formula  system  functional  remark  change in the electron barrier on polarization switching (pointing away from the electrode minus toward it) [eV]
a shorted capacitor of polar (Pca21) Hf0.5Zr0.5O2 (001) between Mo(110) electrodes  8 cation planes thick, ordered alloy, bcc Mo strained to fit the film, abrupt single-domain model, polarization counted from cubic fluorite, with La in place of all the outermost cations and 1/2 O removed for each outermost cation at its top interface, at the top electrode  PBEsol with a finer k-mesh on r2SCAN+rVV10 geometries  the same calculation in r2SCAN+rVV10 missed its lab check; includes any change in the interface's bonding  0.68
a shorted capacitor of polar (Pca21) Hf0.5Zr0.5O2 (001) between W(110) electrodes  8 cation planes thick, ordered alloy, bcc W strained to fit the film, abrupt single-domain model, polarization counted from cubic fluorite, with 1/6 O added for each outermost cation at its top interface, at the bottom electrode  TASK on r2SCAN+rVV10 geometries  the same calculation in r2SCAN+rVV10 missed its lab check; includes any change in the interface's bonding  -0.32